| Formula | Space group | System | Theory | Remark | Result |
|---|---|---|---|---|---|
| Cd6S2Se3Te | Pm | - | DFT-r2SCAN | - | lattice parameter a 7.489 angstrom; b 4.335 angstrom; lattice constant c 10.60 angstrom |
| In3PdIrTi3 | P-6 | Mo atom occupying a Ti lattice site (Mo_Ti), 1 in 9 | DFT-r2SCAN | - | lattice parameter a 7.397 angstrom; lattice constant c 3.009 angstrom; avg. dopant–NN distance (12 neighbors) 2.903 angstrom; relative change in mean atomic volume -0.366 % |
| Mg4Pd2Sn5 | P2/m | Ga substituting for Sn (site 2 of 3), 1 in 15 | DFT-r2SCAN | doubtful: the k-mesh, or the interpolation on it, may be too coarse | lattice parameter a 7.608 angstrom; b 3.310 angstrom; lattice constant c 9.334 angstrom; avg. dopant–NN distance (12 neighbors) 3.191 angstrom; relative change in mean atomic volume -1.113 % |
| GaBP2 | P-4m2 | Bi atom occupying a P lattice site (Bi_P), 1 in 16 | DFT-r2SCAN | - | lattice parameter a 3.526 angstrom; lattice constant c 5.194 angstrom; avg. dopant–NN distance (4 neighbors) 2.453 angstrom; relative change in mean atomic volume 3.271 % |
| MoWS2Se2 | Pmn21 | Sc atom occupying a W lattice site (Sc_W), 1 in 4 | r2SCAN+rVV10 | - | lattice parameter a 3.290 angstrom; b 12.79 angstrom; lattice constant c 5.688 angstrom; avg. dopant–NN distance (6 neighbors) 2.553 angstrom; relative change in mean atomic volume 2.129 % |
| lisiguangite (BiPtCuS3) | - | Cd atom occupying a Cu lattice site (Cd_Cu), 25% Cd | DFT-r2SCAN | - | lattice parameter a 4.946 angstrom; b 7.866 angstrom; lattice constant c 12.85 angstrom; avg. dopant–NN distance (4 neighbors) 2.513 angstrom; relative change in mean atomic volume 2.972 % |
| AlCuSSe | Cc | P atom occupying a S lattice site (P_S), 1 in 10 | DFT-r2SCAN | - | lattice parameter a 7.713 angstrom; b 7.719 angstrom; lattice constant c 6.604 angstrom; avg. dopant–NN distance (4 neighbors) 2.262 angstrom; relative change in mean atomic volume 0.397 % |
| RuCo | R-3m | Ag substituting for Ru (next to 6 Co and 6 Ru), 6.25% Ag | DFT-r2SCAN | - | lattice parameter a 2.638 angstrom; lattice constant c 50.59 angstrom; avg. dopant–NN distance (12 neighbors) 2.645 angstrom; relative change in mean atomic volume 0.874 % |
| ZrCu2Tl2S4 | P-1 | Sb atom occupying a S lattice site (Sb_S) (3-fold site), 1 in 12 | DFT-r2SCAN | - | lattice parameter a 3.802 angstrom; b 7.177 angstrom; lattice constant c 7.791 angstrom; avg. dopant–NN distance 2.592 angstrom; relative change in mean atomic volume 2.522 % |
| Ga2InAg | P4/mmm | Zn atom occupying an Ag lattice site (Zn_Ag), 1 in 8 | DFT-r2SCAN | - | lattice parameter a 3.093 angstrom; lattice constant c 8.167 angstrom; avg. dopant–NN distance (12 neighbors) 2.899 angstrom; relative change in mean atomic volume -0.298 % |
| TaScO4 | Pmn21 | - | DFT-HSE06 | - | lattice parameter a 3.914 angstrom; b 6.318 angstrom; lattice constant c 9.416 angstrom; calculated density 4.135 g/cm³; ⟨dNN⟩ 1.906 angstrom; shortest interatomic contact 1.828 angstrom |
| MgCd4Te5 | R3m | Bi substituting for Te (site 4 of 5), 1 in 20 | DFT-r2SCAN | - | lattice parameter a 4.618 angstrom; lattice constant c 56.97 angstrom; avg. dopant–NN distance (4 neighbors) 2.873 angstrom; relative change in mean atomic volume 0.310 % |